First-principles data

According to DFT-r2SCAN, C40 titanium disilicide has a formation energy per atom of -0.51 eV per atom. In experiments on TiSi2 (orthorhombic, Fddd), the formation enthalpy is -42.9 kcal/mol, or -0.62 eV/atom.
According to DFT-PBEsol, Mo5Nb4Ti (space group P4/mmm, no. 123) has a formation energy per atom of -0.11 eV per atom.
At the r²SCAN+rVV10 level, CoLaSb2 (space group P4/nmm, no. 129) (remark: doubtful: it includes the strain energy of another functional's geometry) shows a formation energy per atom of -0.74 eV per atom.
At the DFT-PBEsol level, Au4NiPdSn8 (space group C2/m, no. 12) shows a formation energy per atom of -0.23 eV per atom.
According to DFT-r2SCAN, BiO12Sb7 (space group P1, no. 1) (remark: doubtful: it includes the strain energy of another functional's geometry) has a formation energy per atom of -1.39 eV per atom.
According to WC, WRh2 (space group Pnma) (remark: doubtful: it includes the strain energy of another functional's geometry) has a formation energy per atom of -0.28 eV per atom.
According to TM, Pt2SnY2 (space group P4/mbm, no. 127) (remark: doubtful: it includes the strain energy of another functional's geometry) has a formation energy per atom of -1.09 eV per atom.
At the DFT (LDA) level, Br4O3W2 (space group C2/m, no. 12) (remark: doubtful: it includes the strain energy of another functional's geometry) shows a formation energy per atom of -1.67 eV per atom.
According to DFT-HSE06, Ag3As2CsRb2 (space group R-3m, no. 166) has a formation energy per atom of -0.42 eV per atom.
At the DFT-PBEsol level, Co2IrNiTi8 (space group I4/mmm, no. 139) shows a formation energy per atom of -0.42 eV per atom.
At the DFT (LDA) level, HfN5NbZr3 (space group I4mm, no. 107) (remark: doubtful: it includes the strain energy of another functional's geometry) shows a formation energy per atom of -2.23 eV per atom.
According to MACE-MPA-0 (machine-learned potential), a sheet of AsP (space group P21/m) (1 layer) (remark: doubtful: it includes the strain energy of another functional's geometry) has a formation energy per atom of 0.07 eV per atom.
According to DFT-HSE06, AcLaSe4Tl2 (space group P2/m, no. 10) has a formation energy per atom of -1.61 eV per atom.
According to optB88-vdW, AgAl6Ga4Li6Pd (space group P-62m, no. 189) (remark: doubtful: it includes the strain energy of another functional's geometry) has a formation energy per atom of -0.34 eV per atom.
According to DFT-HSE06, CdPbSn2Te4 (space group Imma, no. 74) (remark: doubtful: it includes the strain energy of another functional's geometry) has a formation energy per atom of -0.33 eV per atom.
At the DFT-PBEsol level, Bi4Hf5 (space group I4/m, no. 87) shows a formation energy per atom of -0.20 eV per atom.
At the DFT-r2SCAN level, CoPt8 (space group I4/mmm, no. 139) (remark: doubtful: it includes the strain energy of another functional's geometry) shows a formation energy per atom of -0.08 eV per atom.
At the r²SCAN+D3(BJ) level, Hf3S2SeTaTe5 (space group Pm, no. 6) shows a formation energy per atom of -1.09 eV per atom.
According to MS-B86bl, Al2IrTi (space group I-4m2, no. 119) (remark: doubtful: it includes the strain energy of another functional's geometry) has a formation energy per atom of -0.67 eV per atom.
At the SevenNet-0 (machine-learned potential) level, Lu2SiGeO7 (space group Cm) shows a formation energy per atom of -3.00 eV per atom.
According to DFT (LDA), Ag7Cu (space group Cmmm, no. 65) (remark: doubtful: it includes the strain energy of another functional's geometry) has a formation energy per atom of 0.05 eV per atom.
At the DFT-HSE06 level, AsNi3S (space group Pmc21, no. 26) (remark: doubtful: it includes the strain energy of another functional's geometry) shows a formation energy per atom of -0.30 eV per atom.
According to SCAN+rVV10, FeK2O6Ru (space group R3m, no. 160) (remark: doubtful: it includes the strain energy of another functional's geometry) has a formation energy per atom of -1.48 eV per atom.
At the r²SCAN+D3(BJ) level, LiPdScSn (space group F-43m, no. 216) shows a formation energy per atom of -0.89 eV per atom.